Cu$_3$Te$_2$S$_2$ (C2/m); r2SCAN; theoretical band gap 0.00 eV
Mn$_5$WP$_6$O$_{24}$ (P1); HSE06; theoretical band gap 1.66 eV
Ag2GeTeO6 (R3); HSE06; theoretical band gap 2.00 eV
BiRa$_2$I (R$\bar{3}$m); HSE06; theoretical band gap 1.44 eV
Ge$_2$SbO$_6$ (C2/c); HSE06; theoretical band gap 0.00 eV
β-NiB$_4$O$_7$; HSE06; theoretical band gap 4.95 eV
C$_{15}$H$_{17}$N$_3$ (P$\bar{1}$); HSE06; theoretical band gap 3.55 eV
SiO$_2$ (P6$_5$22); HSE06; theoretical band gap 7.39 eV; vs experiment: SiO2 (phase not stated): band gap = 9.0 eV (indirect)
Ru$_5$Cr$_2$ (C2/c); r2SCAN; theoretical band gap 0.00 eV
LaYCu2GeSi (P3m1); HSE06; theoretical band gap 0.00 eV
PbB4O7 (Pmn21); HSE06; theoretical band gap 5.63 eV
Cs4Sn2Te7 (C2/c); HSE06; theoretical band gap 1.94 eV
Cr$_2$BaK$_2$O$_8$ (R$\bar{3}$m); HSE06; theoretical band gap 4.39 eV
Pd4SnTe5 (C2/m); HSE06; theoretical band gap 0.00 eV
NaRuO2F2 (P21/c); HSE06; theoretical band gap 1.79 eV
TaLaN$_3$ (Cm); HSE06; theoretical band gap 2.35 eV
CaAl12O19 (P63mc); HSE06; theoretical band gap 6.39 eV
HgCeRbTe$_3$ (Cmcm); HSE06; theoretical band gap 1.79 eV
Li3Mg2RuO6 (C2/m); HSE06; theoretical band gap 2.83 eV
Ir$_4$RhCa$_2$B$_4$ (Fmmm); r2SCAN; theoretical band gap 0.00 eV
Ca3Ni6As5 (Pmmn); r2SCAN; theoretical band gap 0.00 eV
Sr3In2O5F2 (I4/mmm); HSE06; theoretical band gap 3.22 eV
MoNbBa$_2$O$_6$ (Fm$\bar{3}$m); HSE06; theoretical band gap 1.18 eV
PtLa$_2$RaO$_5$ (P4/mbm); HSE06; theoretical band gap 3.73 eV
HoPr$_2$K$_3$O$_6$ (C2/m); HSE06 (remark: 4f levels left out); theoretical band gap 5.17 eV
ZnCo (P4/mmm); r2SCAN; theoretical band gap 0.00 eV
Cd$_2$Mg$_2$KAs$_3$ (R$\bar{3}$m); r²SCAN+rVV10; theoretical band gap 0.62 eV
V$_2$CeO$_5$ (Cmcm); r²SCAN+U; theoretical band gap 0.07 eV
NaNb2O4(AsO4) (P21/c); HSE06; theoretical band gap 4.45 eV
AgPt$_2$Rh (P4/mmm); HSE06; theoretical band gap 0.00 eV
Ra3CdTa2O9 (P-3m1); r2SCAN; theoretical band gap 4.14 eV
ordered AgSn$_{0.5}$Si$_{0.5}$S$_2$ (Pmn2$_1$); r2SCAN; theoretical band gap 1.99 eV